## monoclinic Ag3HfF7 (space group Cm, no. 8)
r²SCAN results
remark: doubtful
direction-averaged hole mass m_h (harmonic mean): 7.803 m₀

## monoclinic MgNb2O6 (space group C2/m, no. 12)
PBEsol results
remark: doubtful
direction-averaged hole mass m_h (harmonic mean): 2.566 m₀

## cubic Fr2AgGaF6 (space group Fm-3m, no. 225)
r²SCAN results
remark: doubtful
direction-averaged hole mass m_h (harmonic mean): 2.462 m₀

## KRbLi2ZrTe4 (space group P2)
LDA results
direction-averaged hole mass m_h (harmonic mean): 0.522 m₀
enthalpy of mixing ΔH_mix from the C222 end members Rb2Li2ZrTe4 and K2Li2ZrTe4: 0.691 meV per atom